formula	case	theory	remark	lower limit of log10 of the uptake rate on H-terminated Si over that on SiO2 (150 °C)	lower limit of log10 of the uptake rate on H-terminated Si over that on SiO2 (250 °C)	lower limit of log10 of the uptake rate on H-terminated Si over that on SiO2 (350 °C)	upper limit of log10 of the uptake rate on H-terminated Si over that on SiO2 (150 °C)	upper limit of log10 of the uptake rate on H-terminated Si over that on SiO2 (250 °C)	upper limit of log10 of the uptake rate on H-terminated Si over that on SiO2 (350 °C)
H-passivated Si(100)-2×1 surface (one H per dimer atom) relative to amorphous SiO<sub>2</sub> with 4.1 OH groups per nm²	initial uptake of HfCl4 after the inhibitor trimethoxy(propyl)silane (100 Pa; a layer with a one-molecule gap in each cell wherever it stays), p<sub>precursor</sub> = 10 Pa	transition-state theory on HSE06-D3(BJ)//r²SCAN+rVV10 (no better than guessing on published processes)	r2SCAN+rVV10 missed its lab check on sticking probabilities; first steps on ideal surfaces, not a film's selectivity; one patch of a glass that a learned potential made; the limits are for a further step that takes 1 s or no time; the slab has a lower form; this approach missed its lab check on selectivity	-16.5	-14.2	-12.5	-10.7	-9.5	-8.6